DFT results

formula	case	method	Pd–O interatomic distance (3 closest O neighbours) [Å]	radial force constant kr between Pd and each of its 3 nearest O neighbours [eV/Å²]	4th shortest Pd–O interatomic distance [Å]	bond-stretching force constant k between Pd and its 4th closest O atom [eV/Å²]
ZnO	Pd_Zn defect, +1 charge state with 3 unpaired e⁻	HSE06	2.04	8.0	2.06	7.4